formula & symmetry & theory & result & experiment \\
\hline
Mo(PO₄)N & Cmc2₁, #36 & r2SCAN meta-GGA & density ρ 3.39 g/cm3; formation energy ΔEcp relative to the most competing phases 52 meV per atom; cohesive energy Ec 5.43 eV atom⁻¹ & - \\
α-GaPO₄ & P3₁21, #152 & r2SCAN meta-GGA & ε(0) 5.6 & static permittivity 6.1 (low-temperature form, point group 32, single crystal, along a, 298 K, unclamped, at 1 kHz) \\
Cs2TlInCl6 & P21/c & HSE06 hybrid DFT & calculated minimum direct band gap 4.09 eV & - \\
LaC₈ & Fmmm, #69 & r2SCAN meta-GGA & E_form -0.08 eV atom⁻¹ & - \\
W₂O₃N₂ & Pmmn, #59 & r2SCAN meta-GGA & cell volume per atom 13.4 Å3/atom & - \\
CaTe3 & P4/mmm & DFT (PBEsol) & net spin moment 0.00 μB/atom & - \\
BaHgO₂ & Pnnm, #58 & HSE06 hybrid DFT & calculated minimum direct band gap 4.35 eV & - \\
Cs₂NaTa(O₂)₄ & I4̄2m, #121 & r2SCAN meta-GGA & net spin moment 0.00 μB/atom & - \\
MgZr₂Tl & P4/mmm, #123 & r2SCAN meta-GGA & density ρ 7.57 g/cm3; cohesive energy Ec 3.81 eV atom⁻¹; Fermi-level density of states 0.891 per eV per atom & - \\
Mg₂RhB₆ & Cmmm, #65 & r2SCAN meta-GGA & density ρ 4.27 g/cm3; formation energy ΔEcp relative to the most competing phases 33 meV per atom; cohesive energy Ec 5.38 eV atom⁻¹; Fermi-level density of states 0.13 per eV per atom & - \\
CaTaN2 & R-3m & r2SCAN meta-GGA & plasma energy (minimum over polarisation directions) 3.94 eV; flat-surface solar absorptance 50 %; localised surface plasmon Q factor (−ε1/ε2) for 633 nm light 0.00; reflectivity at 633 nm 24 %; polarised reflectance contrast ΔR at 633 nm 14 points; ωp,mid/ωp,max (principal values) 1 & - \\
Cr8Al3B6 & Cmmm & r2SCAN meta-GGA & shear modulus of elasticity 178.3 GPa; Young's modulus 414 GPa & - \\